Simulation summary

r²SCAN+U predicts that triclinic SrVF6 in P-1 has a volume of 12 Å³/atom.
r²SCAN predicts that Pd4SnSi3 in Pm has a volume of 16 Å³/atom.
r²SCAN+rVV10 predicts that monoclinic HgB2F6 in C2/c has a volume of 17 Å³/atom.
r²SCAN+U gives trigonal MnAmSbO6 in P-31c a volume of 13 Å³/atom.
r²SCAN+rVV10 predicts that Rb2Ag2ZrS4 in C222 has a volume of 27 Å³/atom.
r²SCAN predicts that orthorhombic LaMn5P3 in Cmcm has a volume of 16 Å³/atom.
r²SCAN gives orthorhombic La3Rh2Ga9 in Immm a volume of 19 Å³/atom.
r²SCAN gives monoclinic Sr2Ag3US6 in C2/m a volume of 24 Å³/atom.
r²SCAN gives orthorhombic MoRu3 in Pmm2 a volume of 14 Å³/atom.
r²SCAN predicts that tetragonal BaPdPtSn2 in I-4m2 has a volume of 25 Å³/atom.
r²SCAN+rVV10 gives C14H10N2O6V in P-1 a volume of 10 Å³/atom.
r²SCAN predicts that monoclinic Sr8Sn2Ge in C2/m has a volume of 40 Å³/atom.